compound & symmetry & method & result \\
\hline
In4Sr & Cmcm & r²SCAN & real permittivity ε′ at 633 nm -19; imaginary dielectric function ε2(633 nm) 15 \\
Ga12Lu4Pd & Im-3m & r²SCAN & incompressibility 90 GPa \\
Li7Nb8O24 & P1 & r²SCAN & occupation n_4d per Nb atom 2.5; occupied Nb 4d band center relative to the valence band maximum -3.31 eV; occupation n_2p per O atom 4.9; occupied O 2p band center relative to the valence band maximum -1.91 eV \\
O3Rb3SV & P2_1/m & r²SCAN & occupation n_3p per S atom 5.1; occupied S 3p band center relative to the valence band maximum -0.70 eV \\
Cr3O16P4Sb & Pm & r²SCAN+U & me* 5.20 mₑ \\
SrGa4O7 & Pmn21 & r²SCAN & occupation n_4s per Ga atom 0.5; occupied Ga 4s band center relative to the valence band maximum -5.14 eV; occupation n_4p per Ga atom 0.8; occupied Ga 4p band center relative to the valence band maximum -3.01 eV; occupation n_2p per O atom 5.0; occupied O 2p band center relative to the valence band maximum -1.85 eV \\
Ba5LaPd4 & C2/m & r²SCAN & real permittivity ε′ at 633 nm -0.54; imaginary dielectric function ε2(633 nm) 11 \\
CdNiGe2O6 & C2/c & r²SCAN+U & net magnetization 0.0 μB per atom \\
Br3F6Nb & P-1 & r²SCAN+rVV10 & occupation n_4d per Nb atom 2.2; occupied Nb 4d band center relative to the valence band maximum -5.18 eV; occupation n_4p per Br atom 4.6; occupied Br 4p band center relative to the valence band maximum -2.39 eV; occupation n_2p per F atom 5.5; occupied F 2p band center relative to the valence band maximum -3.66 eV \\
K4RaU3O12 & R-3m & r²SCAN & occupation n_2p per O atom 4.6; occupied O 2p band center relative to the valence band maximum -2.03 eV \\
AmI3O9 & P2_1/c & r²SCAN & absolute difference between majority- and minority-spin VBM energies 1.89 eV; width of the fully spin-polarized energy window above the CBM 1.54 eV \\
AuBaSbTe3 & P2_1/m & r²SCAN+rVV10 & incompressibility 36 GPa \\
Al2CuLaSi & I4mm & r²SCAN & plasma energy ħω_p 3.16 eV; root-mean-square Fermi velocity 5.15 ×10⁵ m/s; interconnect figure of merit ρλ 27.4 ×10⁻¹⁶ Ω m²; smallest principal plasma frequency 2.41 eV; maximum plasma frequency 3.48 eV; figure of merit ρλ along the optimal transport axis 23.5 ×10⁻¹⁶ Ω m² \\
AsLaTeY & R3m & r²SCAN+rVV10 & Te 5p contribution to N(EF) in states per eV per Te atom 0.079 \\
GaPd5Y2 & I4mm & r²SCAN & plasma energy ħω_p 3.32 eV; root-mean-square Fermi velocity 5.17 ×10⁵ m/s; interconnect figure of merit ρλ 24.6 ×10⁻¹⁶ Ω m²; smallest principal plasma frequency 2.97 eV; maximum plasma frequency 3.48 eV; figure of merit ρλ along the optimal transport axis 22.4 ×10⁻¹⁶ Ω m² \\
Li8HgAl2 & R-3m & r²SCAN & plasma energy ħω_p 5.55 eV; root-mean-square Fermi velocity 7.44 ×10⁵ m/s; interconnect figure of merit ρλ 12.4 ×10⁻¹⁶ Ω m²; smallest principal plasma frequency 5.27 eV; maximum plasma frequency 5.68 eV; figure of merit ρλ along the optimal transport axis 11.9 ×10⁻¹⁶ Ω m² \\